Calculated properties

Ba₃AsBr₃ (space group Pm3̄m, #221)
functional: MS0
conduction-band effective mass: 0.43 m0

LiCu₂AsS₄ (space group I4̄2m, #121)
functional: hybrid DFT (HSE06)
conduction-band effective mass: 0.92 m0

RbLiAg₂Te₂ (space group P3̄m1, #164)
functional: DFT (PBEsol)
conduction-band effective mass: 0.10 m0

Sn₃GeRuP₄ (space group P1, #1)
functional: DFT (PBEsol)
remark: doubtful
conduction-band effective mass: 0.21 m0

Sn₂Ge₃Se₂TeS₂ (space group Cm, #8)
functional: DFT-LDA
remark: doubtful: the gap is so narrow that the bands may be inverted
conduction-band effective mass: 0.16 m0

AlVO₄ (space group Fd3̄m, #227)
functional: r2SCAN+D3(BJ)-ATM
conduction-band effective mass: 2.85 m0

AgTlInAlF₆ (space group F4̄3m, #216)
functional: rMS-RPBEl
conduction-band effective mass: 0.61 m0

SnGe4SSe4 (space group R3m)
functional: DFT (r2SCAN)
conduction-band effective mass: 0.24 m0

YAgS₂ (space group C2, #5)
functional: DFT (PBEsol)
conduction-band effective mass: 0.45 m0

Au₃VTe₄ (space group P4̄3m, #215)
functional: DFT (PBEsol)
remark: doubtful
conduction-band effective mass: 1.34 m0

MgZnSi2P4 (space group Cm)
functional: DFT (PBEsol)
conduction-band effective mass: 0.37 m0

LaBiO₄ (space group I4₁/a, #88)
functional: DFT-LDA
conduction-band effective mass: 0.41 m0